Simulation summary

With r²SCAN, we obtain for LaSiO3F in P-62c an average Bader charge of La of 2.32 e, an average Bader charge of Si of 3.32 e, an average Bader charge of O of -1.61 e and an average Bader charge of F of -0.81 e. Calculations on Na₂SrMgBi₂ in Pmc2₁ with r²SCAN+rVV10 yield a bulk modulus divided by modulus of rigidity of 1.94, a compressional wave velocity of 3.06 km s⁻¹, a transverse wave speed c_T of 1.69 km s⁻¹, an average sound speed v_avg of 1.88 km s⁻¹, a θ_Debye of 179 K and a glass limit of κ_lat of 0.37 W m-1 K-1. Calculations on Na2BeSnF6 in P1 with r²SCAN shifted to the HSE06 gap yield a refractive index at 589 nm for light polarized at 25° to a of 1.52, a 589 nm refractive index for polarization 53° off the c-axis of 1.54 and a real part of the refractive index at 589 nm with the electric field 20° off the b axis of 1.55. Calculations on Cr3GaC in Pm-3m with r²SCAN (remark: metallic, and in good metals electrons carry most of the heat) yield a bulk modulus divided by modulus of rigidity of 1.14, a compressional wave velocity of 6.97 km s⁻¹, a transverse wave speed c_T of 4.43 km s⁻¹, an average sound speed v_avg of 4.87 km s⁻¹, a θ_Debye of 628 K and a glass limit of κ_lat of 1.6 W m-1 K-1. With r²SCAN, we obtain for Y₆PtAs₂Se₃ in C2/m a g(E_F) of 0.48 per eV per atom. With r²SCAN+rVV10, we obtain for Co₅RhTe₁₂ in C2/m an electronic density of states N(E_F) with SO coupling of 0.46 per eV per atom. With r²SCAN, we obtain for Nb₆InBi in Pm3̄ an electronic density of states N(E_F) with SO coupling of 1.42 per eV per atom. With r²SCAN, we obtain for Y₃Rh₄Ge₄ in Immm a hyperbolic bandwidth of 0.00 eV and a mean imaginary dielectric constant ε₂ due to interband transitions at wavelengths of 800 to 2500 nm of 32. With r²SCAN, we obtain for SrCoIn5 in P4/mmm a minimum cobalt–indium bond distance d_min of 2.74 Å and a minimum strontium–indium bond distance d_min of 3.30 Å. With r²SCAN, we obtain for Na₃SbO₄ (sodium orthoantimonate) in P2/c a bulk modulus divided by modulus of rigidity of 1.51, a compressional wave velocity of 5.80 km s⁻¹, a transverse wave speed c_T of 3.44 km s⁻¹, an average sound speed v_avg of 3.81 km s⁻¹, a θ_Debye of 493 K and a glass limit of κ_lat of 1.3 W m-1 K-1. With r²SCAN+U, we obtain for TlVCl₂F in P4/mmm a minimum vanadium–fluorine bond distance d_min of 2.05 Å, a minimum vanadium–chlorine bond distance d_min of 2.54 Å and a minimum thallium–chlorine bond distance d_min of 3.27 Å. Calculations on Ta₂NiPd₉ in P4/mmm with r²SCAN yield an average Bader charge of Ta of 1.63 e, an average Bader charge of Ni of 0.33 e and an average Bader charge of Pd of -0.40 e. With r²SCAN, we obtain for Y₆Ge₂PSe₃ in C2/m an elastic tensor component C46 of -7.0 GPa. With r²SCAN+rVV10, we obtain for LaAuBi₂ in I4/mmm a bulk modulus B_0 of 67 GPa. With r²SCAN, we obtain for Ba₇In₂Se₆F₈ in C2/m a number of electrons in occupied 5p states per Ba atom of 5.9, a mean energy of the filled barium 5p states measured from the valence band edge of -11.79 eV, a number of electrons in occupied 5s states per In atom of 1.0, a mean energy of the filled indium 5s states measured from the valence band edge of -5.80 eV, a number of electrons in occupied 5p states per In atom of 1.4 and a mean energy of the filled indium 5p states measured from the valence band edge of -3.44 eV. Calculations on NbCo2B in P21/c with r²SCAN yield a bulk modulus B_0 of 242 GPa.